DFT results

## Sb-doped 2H-MoS2 (P63/mmc) with 2.08% of S sites substituted (7.7×10²⁰ cm⁻³), bulk layered crystal, periodic array of neutral dopants, at the undoped r2SCAN+rVV10 lattice, no spin-orbit coupling
LAK on r2SCAN+rVV10 geometries results
remark: not checked against measurements
folding-corrected band slope dE/dk at the Fermi surface relative to the undoped band's: 0.87
spectral weight of the unfolded band at the Fermi surface: 80 %
antimony admixture in the band at the Fermi energy: 6.8 %
band weight on replaced host atom (undoped, at FS): 0.6 %

## Si3Ge (P-4m2) with a substitutional Sn concentration of 3.8×10²⁰/cm³ (1.04% of Si lattice sites), ordered alloy, periodic array of neutral dopants, site beside 2 Si and 2 Ge, at the undoped r2SCAN lattice, site symmetry mm2, no spin-orbit coupling
HSE06 on r2SCAN geometries results
remark: not checked against measurements; another form is close in energy, and other methods may prefer it
doped-to-undoped conduction band velocity ratio at the filling level for one electron per dopant, corrected for supercell band folding: 1
Bloch spectral weight of the unfolded CB where E_F would lie if each dopant donated one electron: 99 %
Sn-derived fraction of the conduction band (CB) at the nominal Fermi level for one electron per impurity: 0.8 %
projected weight of the undoped conduction band on the atom to be replaced, at the level one electron per dopant would reach: 0.7 %

## Os-doped 2H-WSe2 (P63/mmc) with 4.17% of W sites substituted (6.7×10²⁰ cm⁻³), bulk layered crystal, periodic array of neutral dopants, at the undoped r2SCAN+rVV10 lattice, site symmetry mm2, no spin-orbit coupling
LAK on r2SCAN+rVV10 geometries results
remark: not checked against measurements
doped-to-undoped conduction band velocity ratio at the filling level for one electron per dopant, corrected for supercell band folding: 1.02
Bloch spectral weight of the unfolded CB where E_F would lie if each dopant donated one electron: 72 %
Os-derived fraction of the conduction band (CB) at the nominal Fermi level for one electron per impurity: 7.0 %
projected weight of the undoped conduction band on the atom to be replaced, at the level one electron per dopant would reach: 3.2 %

## 2H-MoTe2 (P63/mmc) with Si on 2.08% of the Te sites (5.4×10²⁰ cm⁻³), bulk layered crystal, periodic array of neutral dopants, at the undoped r2SCAN+rVV10 lattice, no spin-orbit coupling
TASK on r2SCAN+rVV10 geometries results
remark: not checked against measurements
normalized valence-band group velocity (to the undoped band), corrected for dopant-superlattice folding, at the one-hole-per-dopant level: 0.72
fraction of spectral weight preserved in the unfolded valence band at the energy that one hole per impurity atom would reach: 76 %
Si site projection of the valence band at the Fermi level of one hole per dopant: 0.5 %
replaced-atom fraction of the undoped host valence band at the level that one hole per dopant would reach: 0.6 %

## Sr-substituted InGaZnO4 (R3m, 11.1% of the Zn sublattice, 1.4×10²¹ cm⁻³), crystal with Ga and Zn in separate layers, periodic array of neutral dopants, at the undoped r2SCAN lattice, no spin-orbit coupling
LAK on r2SCAN geometries results
remark: not checked against measurements
doped-to-undoped conduction band velocity ratio at the filling level for one electron per dopant, corrected for supercell band folding: 0.99
Bloch spectral weight of the unfolded CB where E_F would lie if each dopant donated one electron: 95 %
Sr-derived fraction of the conduction band (CB) at the nominal Fermi level for one electron per impurity: 0.4 %
projected weight of the undoped conduction band on the atom to be replaced, at the level one electron per dopant would reach: 0.9 %

## hexagonal SiC (4H, P6₃mc) containing 7.6×10²⁰ Pb atoms/cm³ in place of 1.56% of the Si atoms, periodic array of neutral dopants, site beside 4 C (hexagonal), at the undoped r2SCAN lattice, site symmetry 3m, no spin-orbit coupling
HSE06 on r2SCAN geometries results
remark: not checked against measurements; another form is close in energy, and other methods may prefer it
doped-to-undoped conduction band velocity ratio at the filling level for one electron per dopant, corrected for supercell band folding: 1.01
Bloch spectral weight of the unfolded CB where E_F would lie if each dopant donated one electron: 96 %
Pb-derived fraction of the conduction band (CB) at the nominal Fermi level for one electron per impurity: 1.0 %
projected weight of the undoped conduction band on the atom to be replaced, at the level one electron per dopant would reach: 1.1 %

## ZnO (P63mc) with V on 6.25% of the Zn sites (2.6×10²¹ cm⁻³), periodic array of neutral dopants, at the undoped r2SCAN lattice, no spin-orbit coupling
HSE06 on r2SCAN geometries results
remark: not checked against measurements
folding-corrected band slope dE/dk at the Fermi surface relative to the undoped band's: 0.98
spectral weight of the unfolded band at the Fermi surface: 91 %
vanadium admixture in the band at the Fermi energy: 7.1 %
band weight on replaced host atom (undoped, at FS): 2.7 %

## hexagonal GaN (P63mc) with Sn substituting for 2.78% of the N atoms (1.2×10²¹ cm⁻³), periodic array of neutral dopants, at the undoped r2SCAN lattice, no spin-orbit coupling
LAK on r2SCAN geometries results
remark: not checked against measurements
normalized valence-band group velocity (to the undoped band), corrected for dopant-superlattice folding, at the one-hole-per-dopant level: 0.95
fraction of spectral weight preserved in the unfolded valence band at the energy that one hole per impurity atom would reach: 71 %
Sn site projection of the valence band at the Fermi level of one hole per dopant: 0.3 %
replaced-atom fraction of the undoped host valence band at the level that one hole per dopant would reach: 2.1 %

## Cl-substituted α-Ga2O3 (R-3c, 1.04% Cl on the O site, 6.5×10²⁰ cm⁻³), periodic array of neutral dopants, at the undoped r2SCAN lattice, no spin-orbit coupling
DFT-r2SCAN results
remark: not checked against measurements
folding-corrected band slope dE/dk at the Fermi surface relative to the undoped band's: 1
spectral weight of the unfolded band at the Fermi surface: 99 %
chlorine admixture in the band at the Fermi energy: 0.5 %
band weight on replaced host atom (undoped, at FS): 0.5 %

## ZnSe (F-43m) at a substitutional Br doping level of 3.4×10²⁰ cm⁻³ (Se-site dopant fraction x = 1.56%), periodic array of neutral dopants, at the undoped r2SCAN lattice, no spin-orbit coupling
TASK on r2SCAN geometries results
remark: not checked against measurements
folding-corrected band slope dE/dk at the Fermi surface relative to the undoped band's: 0.99
spectral weight of the unfolded band at the Fermi surface: 98 %
bromine admixture in the band at the Fermi energy: 1.0 %
band weight on replaced host atom (undoped, at FS): 0.8 %

## F-43m AlP with [Sn_Al] = 1.5×10²¹ cm⁻³ (6.25% of Al sites), periodic array of neutral dopants, at the undoped r2SCAN lattice, no spin-orbit coupling
DFT-r2SCAN results
remark: not checked against measurements
folding-corrected band slope dE/dk at the Fermi surface relative to the undoped band's: 0.92
spectral weight of the unfolded band at the Fermi surface: 89 %
tin admixture in the band at the Fermi energy: 15 %
band weight on replaced host atom (undoped, at FS): 3.6 %

## P-substituted InGaZnO4 (R3m, 11.1% of the In sublattice, 1.4×10²¹ cm⁻³), crystal with Ga and Zn in separate layers, periodic array of neutral dopants, at the undoped r2SCAN lattice, site symmetry m, no spin-orbit coupling
LAK on r2SCAN geometries results
remark: not checked against measurements; another form is close in energy, and other methods may prefer it
doped-to-undoped conduction band velocity ratio at the filling level for one electron per dopant, corrected for supercell band folding: 0.92
Bloch spectral weight of the unfolded CB where E_F would lie if each dopant donated one electron: 85 %
P-derived fraction of the conduction band (CB) at the nominal Fermi level for one electron per impurity: 2.0 %
projected weight of the undoped conduction band on the atom to be replaced, at the level one electron per dopant would reach: 2.9 %

## wz-CdS (P6_3mc) with Al substituting on 6.25% of the Cd sites, 1.2×10²¹ cm⁻³, periodic array of neutral dopants, at the undoped r2SCAN+rVV10 lattice, no spin-orbit coupling
HSE06 on r2SCAN geometries results
remark: not checked against measurements
folding-corrected band slope dE/dk at the Fermi surface relative to the undoped band's: 1.01
spectral weight of the unfolded band at the Fermi surface: 93 %
aluminum admixture in the band at the Fermi energy: 3.2 %
band weight on replaced host atom (undoped, at FS): 2.9 %

## F-43m BP with [C_P] = 1.3×10²¹ cm⁻³ (3.12% of P sites), periodic array of neutral dopants, at the undoped r2SCAN lattice, no spin-orbit coupling
HSE06 on r2SCAN geometries results
remark: not checked against measurements
folding-corrected band slope dE/dk at the Fermi surface relative to the undoped band's: 1
spectral weight of the unfolded band at the Fermi surface: 98 %
carbon admixture in the band at the Fermi energy: 2.3 %
band weight on replaced host atom (undoped, at FS): 1.8 %

## GaP (F-43m) at a substitutional S doping level of 7.7×10²⁰ cm⁻³ (P-site dopant fraction x = 3.12%), periodic array of neutral dopants, at the undoped r2SCAN lattice, no spin-orbit coupling
DFT-r2SCAN results
remark: not checked against measurements
folding-corrected band slope dE/dk at the Fermi surface relative to the undoped band's: 0.99
spectral weight of the unfolded band at the Fermi surface: 81 %
sulfur admixture in the band at the Fermi energy: 3.7 %
band weight on replaced host atom (undoped, at FS): 1.2 %

## Al-doped MgZnO2 (Pmc2₁), 6.25% Al_Zn, 1.3×10²¹ cm⁻³, ordered alloy, periodic array of neutral dopants, at the undoped r2SCAN lattice, no spin-orbit coupling
TASK on r2SCAN geometries results
remark: not checked against measurements
folding-corrected band slope dE/dk at the Fermi surface relative to the undoped band's: 1
spectral weight of the unfolded band at the Fermi surface: 99 %
aluminum admixture in the band at the Fermi energy: 0.6 %
band weight on replaced host atom (undoped, at FS): 2.1 %

## Sn-doped MgZnO2 (Pmc2₁), 6.25% Sn_Mg, 1.3×10²¹ cm⁻³, ordered alloy, periodic array of neutral dopants, at the undoped r2SCAN lattice, no spin-orbit coupling
TASK on r2SCAN geometries results
remark: not checked against measurements
doped-to-undoped conduction band velocity ratio at the filling level for one electron per dopant, corrected for supercell band folding: 0.79
Bloch spectral weight of the unfolded CB where E_F would lie if each dopant donated one electron: 71 %
Sn-derived fraction of the conduction band (CB) at the nominal Fermi level for one electron per impurity: 8.5 %
projected weight of the undoped conduction band on the atom to be replaced, at the level one electron per dopant would reach: 0.5 %

## magnesium-doped GaAlAs2 (P-4m2) with [Mg_Al] = 1.4×10²¹ cm⁻³ (12.5% of that sublattice), ordered alloy, periodic array of neutral dopants, at the undoped r2SCAN lattice, no spin-orbit coupling
LAK on r2SCAN geometries results
remark: not checked against measurements
folding-corrected band slope dE/dk at the Fermi surface relative to the undoped band's: 0.93
spectral weight of the unfolded band at the Fermi surface: 81 %
magnesium admixture in the band at the Fermi energy: 1.5 %
band weight on replaced host atom (undoped, at FS): 1.1 %

## SnO2:Br (P42/mnm, 1.04% of O sites, [Br] = 5.7×10²⁰ cm⁻³), periodic array of neutral dopants, at the undoped r2SCAN lattice, site symmetry mm2, no spin-orbit coupling
TASK on r2SCAN geometries results
remark: not checked against measurements; another form is close in energy, and other methods may prefer it
folding-corrected band slope dE/dk at the Fermi surface relative to the undoped band's: 0.99
spectral weight of the unfolded band at the Fermi surface: 96 %
bromine admixture in the band at the Fermi energy: 0.8 %
band weight on replaced host atom (undoped, at FS): 0.5 %

## cubic SrTiO3 (Pm-3m) containing 2.1×10²¹ cm⁻³ substitutional H on O sites (4.17% site fraction), periodic array of neutral dopants, at the undoped r2SCAN lattice, no spin-orbit coupling
HSE06 on r2SCAN geometries results
remark: not checked against measurements
folding-corrected band slope dE/dk at the Fermi surface relative to the undoped band's: 0.83
spectral weight of the unfolded band at the Fermi surface: 96 %
hydrogen admixture in the band at the Fermi energy: 0.0 %
band weight on replaced host atom (undoped, at FS): 0.1 %

## Zn2SnO4 (P4122) with Sb at 1.5×10²¹ cm⁻³ on 6.25% of Zn sites, periodic array of neutral dopants, site beside 4 O, at the undoped r2SCAN lattice, site symmetry 2, no spin-orbit coupling
TASK on r2SCAN geometries results
remark: not checked against measurements
folding-corrected band slope dE/dk at the Fermi surface relative to the undoped band's: 0.88
spectral weight of the unfolded band at the Fermi surface: 81 %
antimony admixture in the band at the Fermi energy: 6.2 %
band weight on replaced host atom (undoped, at FS): 1.8 %

## F-43m GaSb with [Te_Sb] = 1.1×10²¹ cm⁻³ (6.25% of Sb sites), periodic array of neutral dopants, at the undoped r2SCAN+rVV10 lattice, no spin-orbit coupling
LAK on r2SCAN geometries results
remark: not checked against measurements
folding-corrected band slope dE/dk at the Fermi surface relative to the undoped band's: 0.98
spectral weight of the unfolded band at the Fermi surface: 93 %
tellurium admixture in the band at the Fermi energy: 5.7 %
band weight on replaced host atom (undoped, at FS): 3.3 %

## Si3Ge (P-4m2) with a substitutional Tl concentration of 7.5×10²⁰/cm³ (6.25% of Ge lattice sites), ordered alloy, periodic array of neutral dopants, at the undoped r2SCAN lattice, no spin-orbit coupling
TASK on r2SCAN geometries results
remark: not checked against measurements
folding-corrected band slope dE/dk at the Fermi surface relative to the undoped band's: 0.97
spectral weight of the unfolded band at the Fermi surface: 74 %
thallium admixture in the band at the Fermi energy: 9.7 %
band weight on replaced host atom (undoped, at FS): 2.2 %

## F-43m BP with [Se_P] = 2.7×10²¹ cm⁻³ (6.25% of P sites), periodic array of neutral dopants, at the undoped r2SCAN lattice, no spin-orbit coupling
TASK on r2SCAN geometries results
remark: not checked against measurements
folding-corrected band slope dE/dk at the Fermi surface relative to the undoped band's: 0.98
spectral weight of the unfolded band at the Fermi surface: 92 %
selenium admixture in the band at the Fermi energy: 6.5 %
band weight on replaced host atom (undoped, at FS): 3.9 %

## anatase TiO2:H (I41/amd) with H_O on 1.56% of O sites, 9.1×10²⁰ cm⁻³, periodic array of neutral dopants, at the undoped r2SCAN lattice, no spin-orbit coupling
TASK on r2SCAN geometries results
remark: not checked against measurements
folding-corrected band slope dE/dk at the Fermi surface relative to the undoped band's: 0.94
spectral weight of the unfolded band at the Fermi surface: 96 %
hydrogen admixture in the band at the Fermi energy: 0.0 %
band weight on replaced host atom (undoped, at FS): 0.0 %

## AlAs (F-43m) with C on 6.25% of the Al sites (1.4×10²¹ cm⁻³), periodic array of neutral dopants, at the undoped r2SCAN lattice, no spin-orbit coupling
LAK on r2SCAN geometries results
remark: not checked against measurements
doped-to-undoped conduction band velocity ratio at the filling level for one electron per dopant, corrected for supercell band folding: 0.95
Bloch spectral weight of the unfolded CB where E_F would lie if each dopant donated one electron: 63 %
C-derived fraction of the conduction band (CB) at the nominal Fermi level for one electron per impurity: 17 %
projected weight of the undoped conduction band on the atom to be replaced, at the level one electron per dopant would reach: 4.0 %

## Sn-doped MgZnO2 (Pmc2₁), 12.5% Sn_Mg, 2.6×10²¹ cm⁻³, ordered alloy, periodic array of neutral dopants, at the undoped r2SCAN lattice, no spin-orbit coupling
DFT-r2SCAN results
remark: not checked against measurements; the host is distorted throughout the cell
doped-to-undoped conduction band velocity ratio at the filling level for one electron per dopant, corrected for supercell band folding: 0.73
Bloch spectral weight of the unfolded CB where E_F would lie if each dopant donated one electron: 63 %
Sn-derived fraction of the conduction band (CB) at the nominal Fermi level for one electron per impurity: 12 %
projected weight of the undoped conduction band on the atom to be replaced, at the level one electron per dopant would reach: 1.0 %